Crystal; Case; Theory; Remark; Stable charge state at the a-HfO₂ VBM [e]; Stable charge state at the CBM of amorphous HfO₂ [e]
Sc replacing Hf near the interface of an amorphous HfO₂ layer on amorphous SiO₂; z = 0.0 Å into a-HfO₂ (z = 0 at interface 2), bonding neighbors: 7 O; HISS; "one site in one model; shallow levels aren't counted; a charge that is stable in HSE06 wasn't tried in r2SCAN"; 1; -1
Hf on Al's site near the interface of amorphous HfO2 on amorphous Al2O3; 0.4 Å into the amorphous Al2O3 from interface 1, at a site bonded to 5 O; TASK; "one site in one model; shallow levels aren't counted"; 1; -1